First-principles data

We ran HSE06@PBE on the (10$\bar{1}$0) surface plane of BaSr$_{2}$O$_{3}$ (#164) (6.4 Å thin film) and found that its calculated minimum direct band gap is 1.785 eV.